Calculated properties

Within DFT-r2SCAN, alpha-Ga2O3 [R-3c] (partner: Ag(111), face: (1 0 1)) is found to have a work of adhesion W_ad on Ag(111) (r2SCAN) of 0.56 J/m2, a r2SCAN wetting ratio with Ag(111) of 0.31 and an interface energy γ_int with the (111) face of silver from r²SCAN of 1.97 J/m2.